| Compound | Space group | Method | Result |
|---|---|---|---|
| tetragonal Ba7Sb3O2 | I4/mmm, no. 139 | r2SCAN+rVV10 | plasma frequency 1.79 eV; rms Fermi velocity 3.20 ×10⁵ m/s; resistivity times mean free path 51.4 ×10⁻¹⁶ Ω m²; lowest plasma frequency 1.19 eV; highest plasma frequency 2.03 eV; resistivity times mean free path along best axis 40.2 ×10⁻¹⁶ Ω m² |
| orthorhombic lanthanum yttrium phosphide LaY4P5 | Immm, no. 71 | r²SCAN | plasma frequency 1.30 eV; rms Fermi velocity 4.92 ×10⁵ m/s; resistivity times mean free path 147 ×10⁻¹⁶ Ω m²; lowest plasma frequency 1.28 eV; highest plasma frequency 1.32 eV; resistivity times mean free path along best axis 143 ×10⁻¹⁶ Ω m² |
| cubic intermetallic AgGa3 | Pm-3m, no. 221 | r²SCAN | plasma frequency 10.49 eV; rms Fermi velocity 14.1 ×10⁵ m/s; resistivity times mean free path 6.51 ×10⁻¹⁶ Ω m² |
| trigonal intermetallic Ca3LaIr8 | P3m1, no. 156 | r²SCAN | plasma frequency 3.69 eV; rms Fermi velocity 4.02 ×10⁵ m/s; resistivity times mean free path 15.1 ×10⁻¹⁶ Ω m²; lowest plasma frequency 3.50 eV; highest plasma frequency 4.04 eV; resistivity times mean free path along best axis 13.4 ×10⁻¹⁶ Ω m² |
| rhombohedral europium zirconium arsenide EuZrAs2 | R-3m, no. 166 | r²SCAN | plasma frequency 1.92 eV; rms Fermi velocity 2.80 ×10⁵ m/s; resistivity times mean free path 41.8 ×10⁻¹⁶ Ω m²; lowest plasma frequency 1.33 eV; highest plasma frequency 2.16 eV; resistivity times mean free path along best axis 32.5 ×10⁻¹⁶ Ω m² |
| rhombohedral Y4PSe2 | R-3m, no. 166 | r2SCAN+rVV10 | plasma frequency 2.49 eV; rms Fermi velocity 3.90 ×10⁵ m/s; resistivity times mean free path 33.3 ×10⁻¹⁶ Ω m²; lowest plasma frequency 1.54 eV; highest plasma frequency 2.84 eV; resistivity times mean free path along best axis 25.6 ×10⁻¹⁶ Ω m² |
| orthorhombic barium yttrium telluride BaY4Te6 | Cmcm, no. 63 | r2SCAN+rVV10 | plasma frequency 2.36 eV; rms Fermi velocity 4.40 ×10⁵ m/s; resistivity times mean free path 41.2 ×10⁻¹⁶ Ω m²; lowest plasma frequency 0.78 eV; highest plasma frequency 2.87 eV; resistivity times mean free path along best axis 27.7 ×10⁻¹⁶ Ω m² |
| WMo | P4/nmm | r²SCAN | plasma frequency 7.30 eV; rms Fermi velocity 8.72 ×10⁵ m/s; resistivity times mean free path 8.82 ×10⁻¹⁶ Ω m²; lowest plasma frequency 7.27 eV; highest plasma frequency 7.35 eV; resistivity times mean free path along best axis 8.50 ×10⁻¹⁶ Ω m² |
| tetragonal intermetallic FeCo3 | P4/mmm, no. 123 | r²SCAN | plasma frequency 7.04 eV; rms Fermi velocity 5.77 ×10⁵ m/s; resistivity times mean free path 7.66 ×10⁻¹⁶ Ω m²; lowest plasma frequency 6.70 eV; highest plasma frequency 7.21 eV; resistivity times mean free path along best axis 6.88 ×10⁻¹⁶ Ω m² |
| monoclinic intermetallic Sr6RhPd2 | P2_1/c, no. 14 | r²SCAN | plasma frequency 2.14 eV; rms Fermi velocity 3.26 ×10⁵ m/s; resistivity times mean free path 37.5 ×10⁻¹⁶ Ω m²; lowest plasma frequency 1.89 eV; highest plasma frequency 2.39 eV; resistivity times mean free path along best axis 32.0 ×10⁻¹⁶ Ω m² |
| La2CrGa6 | Fm-3m | r²SCAN | plasma frequency 2.24 eV; rms Fermi velocity 3.16 ×10⁵ m/s; resistivity times mean free path 33.9 ×10⁻¹⁶ Ω m² |
| tetragonal intermetallic In14SnBi | P4/mmm, no. 123 | r²SCAN | plasma frequency 7.44 eV; rms Fermi velocity 11.3 ×10⁵ m/s; resistivity times mean free path 10.8 ×10⁻¹⁶ Ω m²; lowest plasma frequency 7.14 eV; highest plasma frequency 7.58 eV; resistivity times mean free path along best axis 10.2 ×10⁻¹⁶ Ω m² |
| monoclinic intermetallic Fe4NiPd3 | C2/m, no. 12 | r²SCAN | plasma frequency 5.83 eV; rms Fermi velocity 5.10 ×10⁵ m/s; resistivity times mean free path 10.1 ×10⁻¹⁶ Ω m²; lowest plasma frequency 5.14 eV; highest plasma frequency 6.56 eV; resistivity times mean free path along best axis 7.18 ×10⁻¹⁶ Ω m² |
| tetragonal intermetallic La2Ga2Al5 | P4/mmm, no. 123 | r²SCAN | plasma frequency 3.90 eV; rms Fermi velocity 6.95 ×10⁵ m/s; resistivity times mean free path 24.4 ×10⁻¹⁶ Ω m²; lowest plasma frequency 3.28 eV; highest plasma frequency 4.17 eV; resistivity times mean free path along best axis 22.0 ×10⁻¹⁶ Ω m² |
| orthorhombic intermetallic La4PdCu3 | Pmm2, no. 25 | r²SCAN | plasma frequency 3.12 eV; rms Fermi velocity 3.39 ×10⁵ m/s; resistivity times mean free path 18.8 ×10⁻¹⁶ Ω m²; lowest plasma frequency 2.51 eV; highest plasma frequency 3.60 eV; resistivity times mean free path along best axis 13.9 ×10⁻¹⁶ Ω m² |
| Ca2ZrIr4Ga3 | P-4m2 | r²SCAN | plasma frequency 3.36 eV; rms Fermi velocity 3.79 ×10⁵ m/s; resistivity times mean free path 18.4 ×10⁻¹⁶ Ω m²; lowest plasma frequency 2.28 eV; highest plasma frequency 3.79 eV; resistivity times mean free path along best axis 15.3 ×10⁻¹⁶ Ω m² |
| tetragonal calcium platinum silicide CaPt2Si2 | I4/mmm, no. 139 | r²SCAN | plasma frequency 5.33 eV; rms Fermi velocity 6.38 ×10⁵ m/s; resistivity times mean free path 11.4 ×10⁻¹⁶ Ω m²; lowest plasma frequency 4.89 eV; highest plasma frequency 5.54 eV; resistivity times mean free path along best axis 10.2 ×10⁻¹⁶ Ω m² |
| orthorhombic lanthanum tin antimonide LaSn2Sb2 | Cmcm, no. 63 | r2SCAN+rVV10 | plasma frequency 3.88 eV; rms Fermi velocity 7.34 ×10⁵ m/s; resistivity times mean free path 26.8 ×10⁻¹⁶ Ω m²; lowest plasma frequency 1.42 eV; highest plasma frequency 4.86 eV; resistivity times mean free path along best axis 17.9 ×10⁻¹⁶ Ω m² |
| hexagonal intermetallic LaRh3 | P6_3/mmc, no. 194 | r²SCAN | plasma frequency 3.56 eV; rms Fermi velocity 3.20 ×10⁵ m/s; resistivity times mean free path 13.5 ×10⁻¹⁶ Ω m²; lowest plasma frequency 3.19 eV; highest plasma frequency 3.73 eV; resistivity times mean free path along best axis 12.4 ×10⁻¹⁶ Ω m² |
| orthorhombic intermetallic NiCu2 | Cmcm, no. 63 | r²SCAN | plasma frequency 5.07 eV; rms Fermi velocity 5.43 ×10⁵ m/s; resistivity times mean free path 10.7 ×10⁻¹⁶ Ω m²; lowest plasma frequency 3.80 eV; highest plasma frequency 5.61 eV; resistivity times mean free path along best axis 9.11 ×10⁻¹⁶ Ω m² |
| orthorhombic intermetallic HfFe6Zn6 | Immm, no. 71 | r²SCAN | plasma frequency 3.93 eV; rms Fermi velocity 3.90 ×10⁵ m/s; resistivity times mean free path 16.7 ×10⁻¹⁶ Ω m²; lowest plasma frequency 3.40 eV; highest plasma frequency 4.76 eV; resistivity times mean free path along best axis 13.1 ×10⁻¹⁶ Ω m² |
| tetragonal La3Co2(CN)2N | I4/mmm, no. 139 | r²SCAN | plasma frequency 3.29 eV; rms Fermi velocity 4.61 ×10⁵ m/s; resistivity times mean free path 21.9 ×10⁻¹⁶ Ω m²; lowest plasma frequency 2.10 eV; highest plasma frequency 3.75 eV; resistivity times mean free path along best axis 16.8 ×10⁻¹⁶ Ω m² |
| tetragonal intermetallic TiV2Ni | P4mm, no. 99 | r²SCAN | plasma frequency 3.27 eV; rms Fermi velocity 2.30 ×10⁵ m/s; resistivity times mean free path 11.8 ×10⁻¹⁶ Ω m²; lowest plasma frequency 3.14 eV; highest plasma frequency 3.33 eV; resistivity times mean free path along best axis 10.9 ×10⁻¹⁶ Ω m² |
| orthorhombic barium palladium germanide Ba3Pd3Ge | Cmcm, no. 63 | r²SCAN | plasma frequency 2.20 eV; rms Fermi velocity 2.70 ×10⁵ m/s; resistivity times mean free path 30.5 ×10⁻¹⁶ Ω m²; lowest plasma frequency 1.51 eV; highest plasma frequency 2.97 eV; resistivity times mean free path along best axis 19.0 ×10⁻¹⁶ Ω m² |
| Pu2C3-type Y2C3 | - | r²SCAN | plasma frequency 1.38 eV; rms Fermi velocity 1.98 ×10⁵ m/s; resistivity times mean free path 55.0 ×10⁻¹⁶ Ω m² |
| cubic intermetallic ZrCoPtIn | F-43m, no. 216 | r²SCAN | plasma frequency 2.83 eV; rms Fermi velocity 4.39 ×10⁵ m/s; resistivity times mean free path 27.4 ×10⁻¹⁶ Ω m² |
| tetragonal hafnium palladium telluride HfPd6Te | P4/mmm, no. 123 | r²SCAN | plasma frequency 3.67 eV; rms Fermi velocity 3.94 ×10⁵ m/s; resistivity times mean free path 16.3 ×10⁻¹⁶ Ω m²; lowest plasma frequency 3.15 eV; highest plasma frequency 3.91 eV; resistivity times mean free path along best axis 14.6 ×10⁻¹⁶ Ω m² |
| tetragonal intermetallic Mn2NiPt9 | P4/mmm, no. 123 | r²SCAN | plasma frequency 5.21 eV; rms Fermi velocity 4.11 ×10⁵ m/s; resistivity times mean free path 8.90 ×10⁻¹⁶ Ω m²; lowest plasma frequency 4.70 eV; highest plasma frequency 5.45 eV; resistivity times mean free path along best axis 7.97 ×10⁻¹⁶ Ω m² |
| trigonal strontium magnesium platinum germanide SrMgPt2Ge2 | P-3m1, no. 164 | r²SCAN | plasma frequency 5.46 eV; rms Fermi velocity 7.77 ×10⁵ m/s; resistivity times mean free path 13.8 ×10⁻¹⁶ Ω m²; lowest plasma frequency 1.97 eV; highest plasma frequency 6.54 eV; resistivity times mean free path along best axis 9.86 ×10⁻¹⁶ Ω m² |
| tetragonal palladium gallium antimonide Pd9GaSb2 | P4/mmm, no. 123 | r²SCAN | plasma frequency 2.93 eV; rms Fermi velocity 3.81 ×10⁵ m/s; resistivity times mean free path 23.6 ×10⁻¹⁶ Ω m²; lowest plasma frequency 2.41 eV; highest plasma frequency 3.16 eV; resistivity times mean free path along best axis 20.5 ×10⁻¹⁶ Ω m² |
| monoclinic yttrium tantalum silicide Y2Ta3Si4 | P2_1/c, no. 14 | r²SCAN | plasma frequency 2.53 eV; rms Fermi velocity 3.18 ×10⁵ m/s; resistivity times mean free path 26.3 ×10⁻¹⁶ Ω m²; lowest plasma frequency 2.25 eV; highest plasma frequency 2.73 eV; resistivity times mean free path along best axis 22.7 ×10⁻¹⁶ Ω m² |
| cubic intermetallic La4AgGa12 | Im-3m, no. 229 | r²SCAN | plasma frequency 3.97 eV; rms Fermi velocity 5.92 ×10⁵ m/s; resistivity times mean free path 20.0 ×10⁻¹⁶ Ω m² |